[CCSD(T)//ωB97X-D3(BJ)] gaseous CH2=CMeCOOMe, name: methyl methacrylate: vertical ionization energy = 10.18 eV, adiabatic ionization energy = 9.62 eV
[ωB97M-V//ωB97X-D3(BJ)] gaseous Nb(NMe2)4, name: tetrakis(dimethylamido)niobium (remark: not checked against measurements): vertical ionization energy = 5.73 eV, adiabatic ionization energy = 4.98 eV
[B2GP-PLYP-D3(BJ)//ωB97X-D3(BJ)] gaseous BCl(OH2), name: aquachloroboron (remark: not checked against measurements): vertical ionization energy = 10.33 eV, adiabatic ionization energy = 7.22 eV, vertical electron affinity = 0.13 eV
[r2SCAN-D4//ωB97X-D3(BJ)] gaseous NiCl, name: nickel monochloride (remark: not checked against measurements; an electronic state is unsure; not a one-electron transition, so may not be a spectrum's first strong band): vertical ionization energy = 8.88 eV